The (100) surface of half-Heusler TaCoSn in F-43m (ending in half a plane of Co over TaSn, from the bulk band edges) was studied in HSE06, where its VBM depth below vacuum equals 4.73 eV.
The (1 1 1) surface of C₂₂H₂₄CuN₄O₄ in P-1 (terminated by H over a half layer of H, a half layer of H and NH, from the bulk band edges) was studied in r2SCAN+rVV10, where its VBM depth below vacuum equals 4.60 eV.
Within r²SCAN, the (1 0 0) surface of MgAgAs-type TiPtGe (terminated by a half layer of Pt over TiGe, from the bulk band edges) is found to have a VBM depth below vacuum of 4.79 eV.
The (0 1 1) surface of Y₆RuI₁₀ in P-1 (terminated by I over I, I, Y, Y and Y, from the bulk band edges) was studied in r2SCAN+rVV10, where its VBM depth below vacuum equals 4.12 eV.
The (1 0 0) surface of pyroxene-type BiGaO₃ (terminated by a half layer of O over O and BiGa, from the bulk band edges) was studied in HSE06, where its VBM depth below vacuum equals 6.35 eV.
The (1 0 1) surface of SrMnAsF in P4/nmm (terminated by Sr over MnF, from the bulk band edges) was studied in r²SCAN, where its VBM depth below vacuum equals 2.50 eV.
The (2 1 -3) surface of Gd₄Zr₃O₁₂ in P1 (terminated by 3 O over Gd₄Zr₃O₉, from the bulk band edges) was studied in r²SCAN, where its VBM depth below vacuum equals 5.65 eV.
Within r²SCAN, the (01-12) surface of anhydrous thallium alum (TlAl(SO₄)₂) in P-3m1 (terminated by O over O, S, 2 O, O, TlAl, O and S, from the bulk band edges) is found to have a VBM depth below vacuum of 7.79 eV.
The (1 1 0) surface of SrGe₂O₅ in P-1 (terminated by 2 O over O, from the bulk band edges) was studied in HSE06, where its VBM depth below vacuum equals 7.74 eV.
Within HSE06, the (0 0 1) surface of Ba₄Ti₃O₁₀ in I4/mmm (terminated by BaO over TiO₂, from the bulk band edges) is found to have a VBM depth below vacuum of 3.77 eV.
The (0 0 1) surface of Sr₆Y₂Al₄O₁₅ in C2 (terminated by SrO over Sr, from the bulk band edges) was studied in HSE06, where its VBM depth below vacuum equals 5.06 eV.
Within r2SCAN+U, the (10-11) surface of hexagonal delafossite silver iron oxide (terminated by a half layer of Fe over O, from the bulk band edges) is found to have a VBM depth below vacuum of 4.84 eV.